{"compound": "low-density a-InGaZnO₄ model with ρ = 4.75 g·cm⁻³", "system": "O atom (bonded to 2 Ga and 1 Zn; 2.22 Å from the defect) at interstitial H (charge -1; as a hydroxyl; nearest metals In at 2.7 Å, In at 2.8 Å, In at 2.8 Å, Ga at 2.8 Å and Ga at 2.9 Å)", "method": "HSE06 on r²SCAN geometries", "remark": "such values missed their lab check; a learned potential made the glass; it may ionize in a larger cell; metals trap two of the electrons, and in HSE06 such forms are almost never as stable as charge +1; includes a lasting rearrangement of the glass", "quadrupole coupling C_Q of ¹⁷O [MHz]": 5.20}